DFT results

## K₂Sn₂S₃ in P2₁/c, No. 14
r²SCAN+rVV10 results
net magnetization: 0.00 Bohr magnetons per atom

## lithium diselenide in P1̄, No. 2
r²SCAN+rVV10 results
E_form: -1.01 eV per atom

## body-centered cubic palladium, nonmagnetic calculation
r²SCAN+rVV10 results
E_form: 0.06 eV per atom

## YZr4N5 in Immm, (010) surface
RPBE results
adsorption energy of atomic oxygen at the GGA-RPBE level: -0.963 eV